We ran DFT-r2SCAN on cubic ZrPtGe (space group F-43m, no. 216) and found that its formation energy is -1.14 eV/atom.
When rhombohedral Mg6ZnO7 (space group R-3m, no. 166) (at 8 GPa) is calculated with PET-OMat-S (machine-learned potential), the mean lattice thermal conductivity at 300 K is 17.50 W/(m K), the lattice thermal conductivity across the c axis at 300 K is 20.95 W/(m K), the lattice thermal conductivity along the c axis at 300 K is 10.60 W/(m K) and the mean lattice thermal conductivity at 300 K with a single isotope of each element is 18.79 W/(m K).
We ran DFT-HSE06 on tetragonal YCu2Si2 (space group I4/mmm, no. 139) and found that its density of states within about 0.2 eV of the Fermi level is 0.182 states/eV per atom.
We ran DFT-PBEsol on rhombohedral ordered Ge0.125Si0.875C (space group R3m, no. 160) and found that its mean electron effective mass is 0.49 m_e.
We ran DFT-r2SCAN on cubic MgIn5O8 (space group F-43m, no. 216) and found that its density is 6.372 g/cm³, its mean distance to the nearest neighbour is 2.135 Å, its lattice constant a is 9.115 Å and its mean distance from In to its 4 nearest neighbours is 2.190 Å.
When cubic MgHfPtZn (space group F-43m, no. 216) (at 5 GPa) is calculated with optPBE-vdW, the density of states within about 0.2 eV of the Fermi level is 0.459 states/eV per atom and the mean Fermi velocity is 4.356 10⁵ m/s.
When cubic LiPdAl2 (space group Fm-3m, no. 225) is calculated with DFT-HSE06, the theoretical band gap is 0.00 eV.
We ran DFT-r2SCAN on tetragonal CuPN2 (space group I-42d, no. 122) (-3.6% uniaxial strain along [001], other dimensions held) and found that its static dielectric constant is 10.0.
We ran DFT-r2SCAN on monoclinic MgV2I6 (space group C2/m, no. 12) and found that its largest spin moment on one atom is 2.804 μB.
We ran HSEsol on tetragonal Cr2Mn3Al (space group P4/mmm, no. 123) (+3% biaxial strain in the (001) plane, other dimensions held) and found that its lowest optical phonon at the zone centre (negative if imaginary) is 99.40 cm⁻¹.
When hexagonal Ta2V3C2N3 (space group P-6m2, no. 187) is calculated with MACE-MPA-0 (machine-learned potential) (remark: without LO-TO splitting), the highest zone-center phonon frequency is 585 cm-1.
When monoclinic Li2SiTe3 (space group Cc, no. 9) is calculated with DFT (LDA), the mean electron effective mass is 0.86 m_e.
We ran SevenNet-0 (machine-learned potential) on tetragonal Ga4AlN4As (space group I-4m2, no. 119) (at 10 GPa) (remark: doubtful: it relaxed to a cell whose proportions differ from the given one's by over 8%) and found that its volume is 12.7 Å³/atom.
We ran DFT (LDA) on Zn4HgO5 (space group I4/m) and found that its density of states within about 0.2 eV of the Fermi level is 0.099 states/eV per atom.
We ran r2SCAN-L on cubic La3AlO (space group Pm-3m, no. 221) (+3.38% shear strain between [110] and [001]) and found that its theoretical band gap is 0.00 eV.
When hexagonal Mg3N2 (space group P6_3/mmc, no. 194) is calculated with DFT-r2SCAN, the static dielectric constant is 13.0.